DFT results

At the r2SCAN+rVV10 level, an O atom (bonded to N, and to Ir of the surface) of intact adsorbed N2O on adsorbate-free Ir (111) facet (surface coverage 0.98 nm⁻²) (remark: at best metastable, as a reacted form is lower) shows a bond length O-N of 1.34 Å, a bond length O-Ir (to the surface) of 2.04 Å and a height above the adsorbate-free surface's top heavy atom of 2.1 Å. According to r2SCAN+rVV10, the reaction Mg(HCOO)* + Cl* → Mg vacancy + MgCl(HCOO)(g) at a top Mg atom (originally bonded to 5 Cl) on MgCl2(10-14) (1.56 nm² supercell) (remark: not checked against measurements) has a desorption energy of the etch product of 3.32 eV.